Simulation summary

Experiment gives Ag (Fm-3m) a bulk modulus of 100.7 GPa (298 K, isothermal). DFT (r2SCAN) predicts that fcc silver has a bulk modulus of 103 GPa.
DFT-PBEsol gives ordered Sr₀.₅Ca₀.₅SnO₃ (space group Fm3̄m) a bulk modulus of 160 GPa.
DFT (r2SCAN) gives TlAlPAs (space group Pmm2) a bulk modulus of 66 GPa.
PET-OMat-S+D3(BJ) (machine-learned potential) gives Mg4SSeTe2 (space group Pm) a bulk modulus of 43 GPa.